{"compound": "Sr₂CuZn", "space_group": "R3m, no. 160", "system": "under uniaxial strain of +3.6% in the [11-20] direction", "method": "GGA-PBEsol", "remark": "without LO-TO splitting", "ω_max(Γ) [cm-1]": 177}